Q: What does mBEEF give for a neutral vanadium-on-Ir antisite defect in AlIrV$_{6}$ [Pm-3, No. 200] (32-site supercell, all Δμ = 0 relative to the elemental phases)?
A: The formation energy is 2.4 eV.

Q: What does HSE give for the neutral $\mathrm{Ag_{Rh}}$ defect in Zn$_{3}$AgRh$_{2}$ [P4/mmm, No. 123] (24-site supercell, all Δμ = 0 relative to the elemental phases) (remark: doubtful: it includes the strain energy of another functional's geometry)?
A: The formation energy is 1.0 eV.

Task: estimate the LDA result for the neutral $\mathrm{As_{Al}}$ defect (site 4 of 4) in Al$_{6}$AsSb$_{5}$ [Pmm2, No. 25] (48-site supercell, all Δμ = 0 relative to the elemental phases) (remark: doubtful: it includes the strain energy of another functional's geometry).
Answer: formation energy 1.5 eV

Task: estimate the r²SCAN result for the neutral $\mathrm{Pb_{Te}}$ defect (next to 3 Cd, 2 Pb and 1 Sn) in SnCdPbTe$_{3}$ [P1, No. 1] (36-site supercell, all Δμ = 0 relative to the elemental phases) (remark: doubtful: it includes the strain energy of another functional's geometry).
Answer: formation energy 1.7 eV